According to HLE16, Br2O2Sr2Zn (#12) (constrained to the Sr2ZnO2I2 lattice) has a mean electronic relative permittivity of 2.734 and a long-wavelength refractive index (mean over directions) of 1.653.
At the HSE level, Cd3Mg3Se5Te (#156) (-1.6% [0001] uniaxial strain) shows a calculated band gap of 1.44 eV.
At the GGA-PBEsol level, Cd5HgSe4Te2 (P3m1) (+3% uniaxial strain along [11-20]) shows an energy relative to the unstrained cell of 2.962 meV/atom and a uniaxial stress, positive in tension of 1.091 GPa.
According to r²SCAN, BrCl2H3I3K3 (#1) (remark: doubtful) has a hole mass (harmonic mean over directions) of 1.487 m_e.
According to GGA-PBEsol, FHOZn (#31) has an energy relative to the R3m structure of 3.30 meV/atom.
At the MS1 level, Mg2Si2P3Bi (C2) shows a formation energy of -0.28 eV per atom.
At the GGA-PBEsol level, ClS2TlZr (#11) (remark: doubtful) shows a hole mass (harmonic mean over directions) of 0.617 m_e.
At the EAM (force field) level, Mo2Ta3W (#123) shows an elastic constant C44 of 105.2 GPa, a Poisson's ratio (Hill average) of 0.320, a longitudinal speed of sound in a polycrystal of 4.785 km/s, a transverse speed of sound in a polycrystal of 2.461 km/s and an elastic Debye temperature of 320.7 K.